Simulation summary

K₃V(PO₄)₂ in P3̄m1 by r2SCAN+U → E_hull 16 meV per atom, density 3.15 g/cc
Pu in P6₃/mmc by DFT (r2SCAN) → maximum spin moment within an atomic sphere 5.05 μB
Sc₄Ni₂Ru in R3̄m by DFT (r2SCAN) → ΔHf -0.44 eV/atom
Sr₂Co(PO₄)₂ in P2₁/c by r2SCAN+U → ratio of bulk modulus to shear modulus 2.36, vl 5.42 km s⁻¹, transverse sound velocity 2.82 km s⁻¹, vm 3.16 km s⁻¹, TD 395 K, minimum lattice contribution to the thermal conductivity 1.1 W/m-K
TiNiPt₃ in C2/m by DFT (r2SCAN) → Ni NQCC (absolute value) 13.0 MHz, Ni NQR frequency ν_NQR (highest line) 6.87 MHz
Sc2AgSn in Fm-3m by DFT (r2SCAN) → calculated band-gap energy 0.00 eV
RbUF₅ in P2₁/c by hybrid DFT (HSE06) → calculated lowest direct bandgap 3.46 eV
monoclinic Li₃In₂(PO₄)₃ by DFT (r2SCAN) → non-SOC r2SCAN band gap 4.68 eV
Nd₂TeO₆ in P2₁2₁2₁ by hybrid DFT (HSE06) (remark: 4f levels left out) → calculated lowest direct bandgap 5.11 eV, calculated band gap with SOC 5.05 eV, calculated SOC-corrected minimum direct gap 5.11 eV
NaMnBi in P4/nmm by r2SCAN+rVV10 → Mn 3d electron count per atom (filled states) 5.5, centre of gravity of the occupied Mn 3d states with respect to the top of the valence band -3.34 eV, Bi 6s electron count per atom (filled states) 1.8, centre of gravity of the occupied Bi 6s states with respect to the top of the valence band -10.75 eV, Bi 6p electron count per atom (filled states) 4.4, centre of gravity of the occupied Bi 6p states with respect to the top of the valence band -2.16 eV
C₁₆H₁₃NO₄ in P1̄ by r2SCAN+rVV10 shifted to the HSE06 gap → refractive index (589 nm, 49° from c) 1.64, index of refraction at 589 nm along another principal axis inclined at 49° to c 2.05, refractive index at 589 nm for light polarized at 35° to b 2.23
SrNiRuO6 in C2 by hybrid DFT (HSE06) → calculated band-gap energy 1.40 eV
MgIn₉Ga₂ in P4/mmm by DFT (r2SCAN) → interband ε2 at 3 eV 4.3, interband ε2 at 5 eV 0.94
Cr₁₆SiC₄ in C2/m by DFT (r2SCAN) → dNN(Cr–C) 2.02 Å, dNN(Cr–Si) 2.47 Å
TaNi₂Zn in P4/mmm by DFT (r2SCAN) → Ta 5d electron count per atom (filled states) 4.2, centroid of the occupied Ta 5d PDOS (EF = 0) -2.69 eV, Ni 3d electron count per atom (filled states) 8.9, centroid of the occupied Ni 3d PDOS (EF = 0) -2.13 eV, Zn 3d electron count per atom (filled states) 10, centroid of the occupied Zn 3d PDOS (EF = 0) -7.42 eV
Y₂PdIn₈ in P4/mmm by DFT (r2SCAN) (remark: metallic, and in good metals electrons carry most of the heat) → ratio of bulk modulus to shear modulus 2.23, vl 3.74 km s⁻¹, transverse sound velocity 1.98 km s⁻¹, vm 2.21 km s⁻¹, TD 229 K, minimum lattice contribution to the thermal conductivity 0.52 W/m-K